First-principles data

Task: estimate the DFT-PBEsol result for W2Ti2CN in I-4m2.
Answer: minimum optical phonon frequency ω_min at the Γ point (imaginary modes negative) 118.9 cm^-1